Simulation summary

PET-OMAD-S (machine-learned potential) predicts that La3GeS2 [C2/c] has a shear sound speed (polycrystalline) of 1.899 km/s and a θ_D from elastic constants of 213.7 K. DFT (PBEsol) gives PtRhV2 [Cmmm] a shear sound speed (polycrystalline) of 3.309 km/s and a θ_D from elastic constants of 460.5 K. PET-MAD-S 1.6 (machine-learned potential) predicts that AlGaMg4Pd2 [P-6] has a shear sound speed (polycrystalline) of 2.963 km/s and a θ_D from elastic constants of 375.9 K. PBEsol+D3(BJ) predicts that lithium sulphide (Li2S) [P63/mmc] has a shear sound speed (polycrystalline) of 3.993 km/s and a θ_D from elastic constants of 538.0 K. PET-OMat-S+D3(BJ) (machine-learned potential) gives Be2Si2P3As [P1] (P1 order with 58% unlike pairs) a shear sound speed (polycrystalline) of 4.623 km/s and a θ_D from elastic constants of 594.8 K. r2SCAN meta-GGA gives CoFeV8Zn2 [I4/mmm] (remark: doubtful) a shear sound speed (polycrystalline) of 3.166 km/s and a θ_D from elastic constants of 445.5 K. r2SCAN meta-GGA predicts that BaYMn4P4 [P4/mmm] (at 3 GPa) has a shear sound speed (polycrystalline) of 3.499 km/s and a θ_D from elastic constants of 457.1 K. r2SCAN meta-GGA gives Sn3STe2 [Cm] a shear sound speed (polycrystalline) of 1.762 km/s and a θ_D from elastic constants of 186.2 K.